Calculated properties

- amorphous InGaZnO4 of low density (5.53 g/cm³), In atom (neighbours O at 2.10, 2.11, 2.17 and 2.24 Å; nearest metal Ga at 2.99 Å; 1.77 Å from the defect) with the most spin in its sphere at an O vacancy (charge +1; the missing O was bonded to 3 In and 1 Ga; nearest metals In at 1.8 Å, Ga at 2.0 Å, In at 2.5 Å, In at 2.6 Å and Zn at 3.2 Å): HSE06 on r2SCAN geometries (remark: not checked against measurements; a learned potential made the glass; this method's Ga and In couplings were 30 to 70% too small in two measured radicals; the isotropic part lacks core polarization; this form is never the stable one in HSE06) isotropic ¹¹⁵In hyperfine coupling 2000 MHz, principal ¹¹⁵In hyperfine value (smallest in size) 1921 MHz, principal ¹¹⁵In hyperfine value (middle in size) 1922 MHz, principal ¹¹⁵In hyperfine value (largest in size) 2156 MHz